According to DFT (LDA), Ge substituting for C (GeC) (next to 3 Mo and 3 Zr) in Zr2TiMoC4 [R3m, No. 160] (1/16 substitution) (remark: doubtful: the cell, or its vacuum, may be too small for this result) has an average DOS within approximately ±0.4 eV of the Fermi level of 0.236 states/eV per atom.